Simulation summary

Formula  Space group  Case  Functional  Remark  Result
polar orthorhombic hafnium oxide  Pca2$_{1}$, orthorhombic  complex formed by Al incorporated on the Hf sublattice and an O monovacancy, lowest-energy structure taken separately for each charge  HSE06  not checked against measurements  ΔE$_{f}$ (q = -1, E$_{F}$ = E$_{VBM}$) at a hydrostatic volume change ΔV/V$_{0}$ = -1.5% -136 meV; ΔE$_{f}$ (q = -1, E$_{F}$ = E$_{VBM}$) at a hydrostatic volume change ΔV/V$_{0}$ = +1.5% 114 meV; ΔE$_{form}$ (-2% biaxial strain, (001) plane, q = -1, E$_{F}$ at VBM) -285 meV; ΔE$_{form}$ (+2% biaxial strain, (001) plane, q = -1, E$_{F}$ at VBM) 54 meV; change in defect formation energy at -1% strain under uniaxial stress along [100], charge state -1, Fermi level at the VBM -31 meV; change in defect formation energy at +1% strain under uniaxial stress along [100], charge state -1, Fermi level at the VBM 10 meV
EI fragmentation In(SH)$_{3}$ + e⁻ → [SH]⁺ + In(SH)$_{2}$ + 2e⁻ (gas phase)  -  -  B2GP-PLYP-D3(BJ)//ωB97X-D3(BJ)  not checked against measurements  thermodynamic energy threshold E$_{thr}$ at 0 K 13.30 eV